Formula & Space group & Method & Remark & Energy relative to the composition-weighted average of Al$_2$S$_3$ and In$_2$S$_3$ in their R$\bar{3}$c forms [meV per atom] \\
\hline
ordered Al$_{1.5}$In$_{0.5}$S$_3$ & R3 & revPBE & doubtful: it includes the strain energy of another functional's geometry & 20.19 \\